First-principles data

cubic HMgNi3 (Pm-3m) (element: H) was studied in r2SCAN meta-GGA, where its computed band gap after complete H removal equals 0.00 eV.